1. NiMn2V3(PO4)6 in #146: r2SCAN+U E above hull 22 meV/atom, theoretical density 3.41 g/cm3
2. AgCuHgSnS4 in #82: r2SCAN position of the reflectivity dip 500 nm, R at the reflectance dip 22 %
3. Rb2NaInH6 in Fm-3m: r2SCAN first-neighbor distance r(In–H) 1.96 Å, first-neighbor distance r(Na–H) 2.33 Å, first-neighbor distance r(Rb–H) 3.04 Å
4. V4FePt5 in P4/mmm: r2SCAN ΔE_f -0.57 eV/atom